Computed values

W2ZnCaO8 in I-4; vdW-DF-cx (remark: doubtful: the cell and its end members may not have kept one structure); mixing energy relative to CaWO4 and ZnWO4 in the I41/a structure 20.98 meV/atom